Simulation summary

formula; theory; remark; migration barrier of the pair of substitutional Cl and a vacancy on Cu sites (along [1-10]) [eV]
Cl diffusion along the Σ3 (112)[1-10] symmetric tilt grain boundary in fcc Cu; r²SCAN; "this method missed its lab check; may depend on the cell's width"; 0.80